| Compound | Symmetry | Case | Method | Remark | Result |
|---|---|---|---|---|---|
| Al1 Fe1 Pd6 | P4/mmm | - | DFT (PBEsol) | - | density of states within about 0.4 eV of the Fermi level 0.807 states/eV per atom; spin polarisation near the Fermi level -12.19 %; largest spin moment on one atom 3.267 μB |
| ordered MgSe0.5S0.5 | P-4m2 | - | SCAN | - | energy of mixing from MgSe and MgS in the F-43m structure 7.317 meV/atom |
| MoAl | P4/nmm | (100) surface, 9.6 Å film | vdW-DF-cx | doubtful: it includes the strain energy of another functional's geometry | surface energy 2.9 J/m2 |
| Cd1 Pb2 Sn1 Te4 | P4mm | (1 1 0) slab, 6.3 Å film | r2SCAN meta-GGA | - | electron affinity 4.0 eV |